Simulation summary

At the r²SCAN level, Ag3VSe4 (space group No. 215) shows a powder d of 3.14 pm/V, a largest d with pump and harmonic polarised alike of 4.28 pm/V, a refractive index of 2.497 and a Miller ratio of 0.022 pm/V.